Calculations on Rb2FeSe2 [Ibam] with HISS (remark: doubtful: it relaxed to a cell whose proportions differ from the given one's by over 8%) yield a directionally averaged hole effective mass (harmonic mean) of 0.660 m0 and a largest local magnetic moment (spin contribution) of 3.667 Bohr magnetons.

Calculations on C8H6N2O2Se4 [P-1] with rVV10 yield a directionally averaged hole effective mass (harmonic mean) of 0.396 m0.

With DFT (PBEsol), we obtain for Ca4ZnSe5 [R-3m] a directionally averaged hole effective mass (harmonic mean) of 0.387 m0.

With TM, we obtain for Sn2HfSiO6 [R3] a directionally averaged hole effective mass (harmonic mean) of 0.470 m0.

With r2SCAN+rVV10, we obtain for BaSr3O4 [Cmmm] a directionally averaged hole effective mass (harmonic mean) of 1.234 m0.

Calculations on Ba2SrZr3O9 [Pmm2] with DFT (PBEsol) (remark: doubtful) yield a directionally averaged hole effective mass (harmonic mean) of 1.387 m0.

Calculations on ordered Mg0.8Zn0.2S0.2Se0.8 [P1] with r2SCAN meta-GGA yield a directionally averaged hole effective mass (harmonic mean) of 0.551 m0.

With TASK, we obtain for CsHgN3O6 [R3] (-4.5% biaxial strain in the (0001) plane) (remark: doubtful) a directionally averaged hole effective mass (harmonic mean) of 1.293 m0.

Calculations on RbFeF6 [R-3m] with HSE06 hybrid DFT yield a directionally averaged hole effective mass (harmonic mean) of 4.789 m0 and a largest local magnetic moment (spin contribution) of 2.732 Bohr magnetons.

Calculations on NaScO2 [R-3m] with DFT (PBEsol) (remark: doubtful) yield a directionally averaged hole effective mass (harmonic mean) of 0.887 m0.

Calculations on GaAsS4 [I-4] with r2SCAN meta-GGA (remark: doubtful) yield a directionally averaged hole effective mass (harmonic mean) of 0.995 m0.

Calculations on Mg3Hg2ZnTe6 [Cm] (keeping the Cd3Hg2ZnTe6 lattice) with r2SCAN meta-GGA yield a directionally averaged hole effective mass (harmonic mean) of 0.270 m0.